monoclinic CsK5Mg6F18 (C2/m, No. 12)
functional: r²SCAN+rVV10
net moment: 0.00 μB/atom

tetragonal AlGeTaO6 (P42nm, No. 102)
functional: DFT (r2SCAN)
net moment: 0.00 μB/atom

triclinic Ag23PbZnO4(PO4)7 (P1, No. 1)
functional: r²SCANh
net moment: 0.00 μB/atom

tetragonal BaSm2PtO5 (P4/mbm, No. 127)
functional: DFT (r2SCAN)
remark: 4f moments left out
net moment: 0.00 μB/atom

NbWO5 (Pnma)
functional: r²SCAN+U
net moment: 0.00 μB/atom

Y2Te3 (Fddd)
functional: r²SCAN+rVV10
net moment: 0.00 μB/atom

rhombohedral MgSi2C2 (R-3m, No. 166)
functional: DFT (r2SCAN)
net moment: 0.00 μB/atom

tetragonal BiOBr
functional: r²SCAN+rVV10
net moment: 0.00 μB/atom